Computed values

With transition-state theory on rev-vdW-DF2//r²SCAN+rVV10, we obtain for the reaction [C5H7O2]* + Ta(NMe2)5 → NMe2* + [C5H7O2]Ta(NMe2)4* (Ta(NMe2)5 = pentakis(dimethylamido)tantalum) at a full inhibitor layer of acetylacetone (enol) (bound by Hacac → C5H7O2* + ½ H2; 2.7 per nm²), less one molecule per cell, on bare tungsten(110) (1.48 nm² cell, gas at 10 Pa) (remark: not checked against measurements; from a constrained structure, not a true saddle; the final products' energy is unknown; with estimated vibrations) a log10 of the net turnover frequency in s⁻¹ at 150 °C, neglecting competing reactions of -35.2, a log10 of the net turnover frequency in s⁻¹ at 250 °C, neglecting competing reactions of -29.7 and a log10 of the net turnover frequency in s⁻¹ at 350 °C, neglecting competing reactions of -25.9.

With transition-state theory on optB88-vdW//r²SCAN+rVV10, we obtain for the reaction [C4H9S]* + MoCl5 → Cl* + [C4H9S]MoCl4 at a full inhibitor layer of butanethiol (bound by BuSH → C4H9S* + H*; 5.1 per nm²) on bare TiSi2(001) in the C54 phase (1.57 nm² cell, gas at 10 Pa) (remark: not checked against measurements; each molecule is taken to wait as the bound ion; from a constrained structure, not a true saddle; other bonds change too; the adsorbed precursor is ionized, so this holds only at about one per cell; the slab has a lower form; with estimated vibrations) a log10 of the net turnover frequency in s⁻¹ at 250 °C, neglecting competing reactions of -4.6, a log10 of the net turnover frequency in s⁻¹ at 400 °C, neglecting competing reactions of -3.4 and a log10 of the net turnover frequency in s⁻¹ at 550 °C, neglecting competing reactions of -3.1.

Calculations on the reaction C5H15N2Si* + H* → CH4 + C4H12N2Si* at a full inhibitor layer of tris(dimethylamino)(methyl)silane (bound by SiMe(NMe2)3 + H* → SiC5H15N2* + C2H7N; 1.4 per nm²) on a-SiO2 (4.1 OH/nm²) (1.45 nm² cell) with transition-state theory on r²SCAN+rVV10 (remark: this method missed its lab check on layers' densities and losses; one patch of a glass that a learned potential made; the saddle may be that of another motion; the slab has a lower form) yield a log10 of the net turnover frequency in s⁻¹ at 150 °C, neglecting competing reactions of -18.8, a log10 of the net turnover frequency in s⁻¹ at 250 °C, neglecting competing reactions of -12.5, a log10 of the net turnover frequency in s⁻¹ at 350 °C, neglecting competing reactions of -8.3 and a log10 of the net turnover frequency in s⁻¹ at 450 °C, neglecting competing reactions of -5.2.

With transition-state theory on rev-vdW-DF2//r²SCAN+rVV10, we obtain for the reaction Hf(NMe2)4 → Hf(NMe2)3* + NMe2* (Hf(NMe2)4 = tetrakis(dimethylamido)hafnium) on a-Ta2O5 (4.7 OH/nm²) (1.27 nm² cell, gas at 10 Pa) (remark: this method missed its lab check on sticking probabilities; crowded by its periodic images; one patch of a glass that a learned potential made; the product can fall back, so it assumes a further step that takes 1 s; the slab has a lower form; with estimated vibrations) a log10 of the net turnover frequency in s⁻¹ at 150 °C, neglecting competing reactions of -3.3, a log10 of the net turnover frequency in s⁻¹ at 250 °C, neglecting competing reactions of -5.4, a log10 of the net turnover frequency in s⁻¹ at 350 °C, neglecting competing reactions of -7.7 and a log10 of the net turnover frequency in s⁻¹ at 450 °C, neglecting competing reactions of -9.4.

Calculations on the reaction [C4H4N]* + Ru(tmm)(CO)3 → [C4H4N]Ru(tmm)(CO)2* + CO (Ru(tmm)(CO)3 = tricarbonyl(trimethylenemethane)ruthenium) at a full inhibitor layer of pyrrole (bound by pyrrole → C4H4N* + ½ H2; 3.9 per nm²), less one molecule per cell, on clean TiN(100) (1.78 nm² cell, gas at 10 Pa) with transition-state theory on optB88-vdW//r²SCAN+rVV10 (remark: not checked against measurements; an unconfirmed saddle; with estimated vibrations) yield a log10 of the net turnover frequency in s⁻¹ at 150 °C, neglecting competing reactions of -7.0, a log10 of the net turnover frequency in s⁻¹ at 250 °C, neglecting competing reactions of -5.2 and a log10 of the net turnover frequency in s⁻¹ at 350 °C, neglecting competing reactions of -4.4.

With transition-state theory on rev-vdW-DF2//r²SCAN+rVV10, we obtain for the reaction [C4H9S]* + Ru(EtCp)2 → EtCp* + [C4H9S]Ru(EtCp) (Ru(EtCp)2 = bis(ethylcyclopentadienyl)ruthenium) at a full inhibitor layer of butanethiol (bound by BuSH + OH* → C4H9S* + H2O; 5.2 per nm²), less one molecule per cell, on a-InGaZnO4 (6.9 OH/nm²) (1.16 nm² cell, gas at 10 Pa) (remark: not checked against measurements; a lower path may exist; from a constrained structure, not a true saddle; one patch of a glass that a learned potential made; the final products' energy is unknown; the slab has a lower form; with estimated vibrations) a log10 of the net turnover frequency in s⁻¹ at 150 °C, neglecting competing reactions of -47.9, a log10 of the net turnover frequency in s⁻¹ at 250 °C, neglecting competing reactions of -39.1 and a log10 of the net turnover frequency in s⁻¹ at 350 °C, neglecting competing reactions of -33.1.

Calculations on the reaction AlMe2(OiPr) → C5H12AlO* + H* (by C-H scission; AlMe2(OiPr) = isopropoxodimethylaluminium) on bare cobalt(0001) (0.84 nm² cell, gas at 10 Pa) with transition-state theory on rev-vdW-DF2//r²SCAN+rVV10 (remark: this method missed its lab check on sticking probabilities; assumes that the H is carried off; with estimated vibrations) yield a log10 of the net turnover frequency in s⁻¹ at 150 °C, neglecting competing reactions of 4.4, a log10 of the net turnover frequency in s⁻¹ at 250 °C, neglecting competing reactions of 4.3, a log10 of the net turnover frequency in s⁻¹ at 350 °C, neglecting competing reactions of 4.3 and a log10 of the net turnover frequency in s⁻¹ at 450 °C, neglecting competing reactions of 4.3.

Calculations on the reaction O-H* + HfCp2Me2 → O-Hf(C5H5)2Me* + CH4 (HfCp2Me2 = bis(cyclopentadienyl)dimethylhafnium) at a full inhibitor layer of butanethiol (bound by BuSH + OH* → C4H9S* + H2O; 3.3 per nm²), less one molecule per cell, on a-HfO2 (6.7 OH/nm²) (1.19 nm² cell, gas at 10 Pa) with transition-state theory on HSE06-D3(BJ)//r²SCAN+rVV10 (remark: not checked against measurements; from a constrained structure, not a true saddle; one patch of a glass that a learned potential made; the top may be a constrained point on the way into the layer; with estimated vibrations) yield a log10 of the net turnover frequency in s⁻¹ at 150 °C, neglecting competing reactions of 2.3, a log10 of the net turnover frequency in s⁻¹ at 250 °C, neglecting competing reactions of 1.4 and a log10 of the net turnover frequency in s⁻¹ at 350 °C, neglecting competing reactions of 0.7.

With transition-state theory on rev-vdW-DF2//r²SCAN+rVV10, we obtain for the reaction MoCl5 → MoCl4* + Cl* at a full inhibitor layer of 3-hexyne (bound by hexyne + H* → C6H11*; 2.7 per nm²) on Mo native oxide, modeled as a-MoO3 with 4.1 OH/nm² (1.46 nm² cell, gas at 10 Pa) (remark: not checked against measurements; a product has no bond to the surface, and might desorb; a surface atom is drawn up, over an unknown barrier; an unconfirmed saddle; may be too low, as electrons probably enter the slab's coarsely sampled conduction band; one patch of a glass that a learned potential made; the product can fall back, so it assumes a further step that takes 1 s; with estimated vibrations) a log10 of the net turnover frequency in s⁻¹ at 250 °C, neglecting competing reactions of 0.9, a log10 of the net turnover frequency in s⁻¹ at 400 °C, neglecting competing reactions of -2.5 and a log10 of the net turnover frequency in s⁻¹ at 550 °C, neglecting competing reactions of -4.7.

With transition-state theory on optB88-vdW//r²SCAN+rVV10, we obtain for the reaction Ru(EtCp)(NC4H4) → Ru(EtCp)* + NC4H4* (Ru(EtCp)(NC4H4) = (ethylcyclopentadienyl)(pyrrolyl)ruthenium) at a full inhibitor layer of (dimethylamino)trimethylsilane (bound by SiMe3(NMe2) → SiC5H14N* + ½ H2; 1.9 per nm²), less one molecule per cell, on bare ruthenium(0001) (1.57 nm² cell, gas at 10 Pa) (remark: not checked against measurements; from a constrained structure, not a true saddle; the product can fall back, so it assumes a further step that takes 1 s; with estimated vibrations) a log10 of the net turnover frequency in s⁻¹ at 150 °C, neglecting competing reactions of 1.9, a log10 of the net turnover frequency in s⁻¹ at 250 °C, neglecting competing reactions of 1.7 and a log10 of the net turnover frequency in s⁻¹ at 350 °C, neglecting competing reactions of 1.6.

With transition-state theory on optB88-vdW//r²SCAN+rVV10, we obtain for the reaction [C6H5O]* + MoO2Cl2 → Cl* + [C6H5O]MoO2Cl at a full inhibitor layer of phenol (bound by phenol + OH* → C6H5O* + H2O; 3.6 per nm²), less one molecule per cell, on a-Al2O3 (7.2 OH/nm²) (1.11 nm² cell, gas at 10 Pa) (remark: not checked against measurements; from a constrained structure, not a true saddle; one patch of a glass that a learned potential made; the slab has a lower form; the top may be a constrained point on the way into the layer; with estimated vibrations) a log10 of the net turnover frequency in s⁻¹ at 250 °C, neglecting competing reactions of -0.8, a log10 of the net turnover frequency in s⁻¹ at 400 °C, neglecting competing reactions of -0.1 and a log10 of the net turnover frequency in s⁻¹ at 550 °C, neglecting competing reactions of -0.1.

With transition-state theory on optB88-vdW//r²SCAN+rVV10, we obtain for the reaction acetone → C3H5O* + H* (by C-H scission) on bare molybdenum(110) (1.12 nm² cell, gas at 10 Pa) (remark: r2SCAN+rVV10 missed its lab check on sticking probabilities; the adsorbed molecule has a nearly broken bond) a log10 of the net turnover frequency in s⁻¹ at 150 °C, neglecting competing reactions of 4.5, a log10 of the net turnover frequency in s⁻¹ at 250 °C, neglecting competing reactions of 4.5, a log10 of the net turnover frequency in s⁻¹ at 350 °C, neglecting competing reactions of 4.4 and a log10 of the net turnover frequency in s⁻¹ at 450 °C, neglecting competing reactions of 4.4.

Calculations on the reaction Ru(tmm)(CO)3 → Ru(tmm)(CO)2* + CO (Ru(tmm)(CO)3 = tricarbonyl(trimethylenemethane)ruthenium) at a full inhibitor layer of acetic acid (bound by AcOH + OH* → C2H3O2* + H2O; 3.4 per nm²), less one molecule per cell, on OH-terminated a-WO3 (4.1 OH/nm²) as a model for tungsten native oxide (1.46 nm² cell, gas at 10 Pa) with transition-state theory on r²SCAN+rVV10 (remark: not checked against measurements; from a constrained structure, not a true saddle; one patch of a glass that a learned potential made; the separated products may be too high; with estimated vibrations) yield a log10 of the net turnover frequency in s⁻¹ at 150 °C, neglecting competing reactions of -13.1, a log10 of the net turnover frequency in s⁻¹ at 250 °C, neglecting competing reactions of -10.8 and a log10 of the net turnover frequency in s⁻¹ at 350 °C, neglecting competing reactions of -9.1.

With transition-state theory on rev-vdW-DF2//r²SCAN+rVV10, we obtain for the reaction N-[C3H7Cl2Si]* + MoCl5 → N-MoCl4* + [C3H7Cl2Si]Cl at a full inhibitor layer of trichloro(propyl)silane (bound by Si(nPr)Cl3 + H* → SiC3H7Cl2* + HCl; 2.6 per nm²) on non-crystalline Si3N4 with 4.3 surface NH2 and 4.3 surface NH per square nanometer (1.16 nm² cell, gas at 10 Pa) (remark: not checked against measurements; from a constrained structure, not a true saddle; its edge-sharing tetrahedra may be unusually reactive; one patch of a glass that a learned potential made; the final products' energy is unknown; the slab has a lower form; with estimated vibrations) a log10 of the net turnover frequency in s⁻¹ at 250 °C, neglecting competing reactions of -31.6, a log10 of the net turnover frequency in s⁻¹ at 400 °C, neglecting competing reactions of -25.0 and a log10 of the net turnover frequency in s⁻¹ at 550 °C, neglecting competing reactions of -20.8.

Calculations on the reaction N-H* + Mo(C6H6)2 → N-Mo(C6H6)(C6H6·H)* on AlN(0001) with θ(NH2) = 0.75 and θ(NH3) = 0.25 per top-layer Al atom (1.00 nm² cell, gas at 10 Pa) with transition-state theory on HSE06-D3(BJ)//r²SCAN+rVV10 (remark: r2SCAN+rVV10 missed its lab check on sticking probabilities; a lower path may exist; a structure isn't fully relaxed; an upper limit; other bonds change too; the polar slab has an unscreened field; the product can fall back, so it assumes a further step that takes 1 s; with estimated vibrations) yield a log10 of the net turnover frequency in s⁻¹ at 150 °C, neglecting competing reactions of -37.8, a log10 of the net turnover frequency in s⁻¹ at 250 °C, neglecting competing reactions of -31.5, a log10 of the net turnover frequency in s⁻¹ at 350 °C, neglecting competing reactions of -28.5 and a log10 of the net turnover frequency in s⁻¹ at 450 °C, neglecting competing reactions of -26.4.

With transition-state theory on r²SCAN+rVV10, we obtain for the reaction PhPO3H2 → C6H6O3P* + H* (by C-H scission; PhPO3H2 = phenylphosphonic acid) on bare copper(111) (0.88 nm² cell, gas at 10 Pa) (remark: this method missed its lab check on sticking probabilities; assumes that the H is carried off; with estimated vibrations) a log10 of the net turnover frequency in s⁻¹ at 150 °C, neglecting competing reactions of -4.8, a log10 of the net turnover frequency in s⁻¹ at 250 °C, neglecting competing reactions of -2.0, a log10 of the net turnover frequency in s⁻¹ at 350 °C, neglecting competing reactions of -1.7 and a log10 of the net turnover frequency in s⁻¹ at 450 °C, neglecting competing reactions of -1.6.